We ran r2SCAN on a substitutional Pb impurity at the Al site (site 3 of 3) in TiAl$_{2}$ [Cmmm, #65] (substitution level 1/24) and found that its substitutional energy is 1.59 eV.

We ran PBEsol on a substitutional Cd impurity at the Mg site in MgTiZn$_{6}$ [P4/mmm, #123] (substitution level 1/4) and found that its substitutional energy is 0.44 eV.

We ran r2SCAN+SOC on Cu substituting for Au (12-fold site) in MgAu5Al [P4/mmm] (1 in 20) and found that its substitutional energy is 0.36 eV.

When a substitutional Sb impurity at the P site in In$_{4}$NPAs$_{2}$ [Pm, #6] (substitution level 1/4) is calculated with LDA (remark: doubtful: it includes the strain energy of another functional's geometry), the substitutional energy is 0.81 eV.

When a substitutional Ni impurity at the Ir site (site 2 of 2) in SrIr$_{2}$P$_{2}$ [P3$_{2}$, #145] (substitution level 1/18) is calculated with HSE06, the substitutional energy is 1.07 eV.

We ran MACE-MPA-0+D3(BJ) (machine-learned potential) on N substituting for S (site 2 of 2) in Al2S2ClBr [Cm] (1 in 12) and found that its substitutional energy is 0.87 eV.

When a substitutional Si impurity at the Te site (next to 6 Sb) in GST-124 [R3m, #160] (substitution level 1/28) is calculated with r2SCAN+rVV10, the substitutional energy is 1.44 eV.

We ran PBEsol on a substitutional O impurity at the P site (next to 3 Al and 1 In) in InAl$_{3}$P$_{2}$As$_{2}$ [Cm, #8] (substitution level 1/8) (remark: doubtful: it relaxed to a cell whose proportions differ from the given one's by over 8%) and found that its substitutional energy is -1.71 eV.

When a substitutional Au impurity at the Pd site in Hf$_{2}$PdAg$_{3}$ [P4mm, #99] (substitution level 1/4) is calculated with PBEsol, the substitutional energy is 0.38 eV.

When a substitutional Zn impurity at the As site (next to 4 Y and 2 Zr) in Y$_{3}$ZrAs$_{4}$ [Cmmm, #65] (substitution level 1/16) is calculated with r2SCAN-L (remark: doubtful: it includes the strain energy of another functional's geometry), the substitutional energy is 2.95 eV.

When Sb substituting for Si in Ag2CuSiS4 [I-4] (1 in 4) is calculated with PET-OMat-S (machine-learned potential), the substitutional energy is 1.53 eV.

We ran r2SCAN+D3(BJ) on As substituting for S in MoSCl3 [P-1] (1 in 8) and found that its substitutional energy is 0.77 eV.

When a substitutional Zr impurity at the W site (site 3 of 3) in Ta$_{6}$W$_{5}$Al [C2/m, #12] (substitution level 1/10) is calculated with HSE06, the substitutional energy is 1.08 eV.

When a substitutional Ge impurity at the In site (site 1 of 3) in YSc$_{2}$In$_{3}$N$_{6}$ [Pmm2, #25] (substitution level 1/6) is calculated with optB88-vdW (remark: doubtful: it includes the strain energy of another functional's geometry), the substitutional energy is 1.01 eV.

When a substitutional Fe impurity at the Al site (next to 6 Al and 8 Ru) in Ru$_{2}$Al$_{3}$ [I4/mmm, #139] (substitution level 1/15) is calculated with r2SCAN+rVV10 (remark: doubtful: it includes the strain energy of another functional's geometry), the substitutional energy is 1.48 eV.

When a substitutional Se impurity at the B site in titanium monoboride [Pnma, #62] (substitution level 1/16) is calculated with HSE06, the substitutional energy is 1.39 eV.